First-principles data

We ran r2SCAN+DMFT on the frontier bands at 300 K on pyrochlore Lu<sub>2</sub>V<sub>2</sub>O<sub>7</sub> (bands: r2scan, kelvin: 300) and found that its instantaneous local magnetic moment along one axis from DMFT on the frontier bands is 1 Bohr magnetons.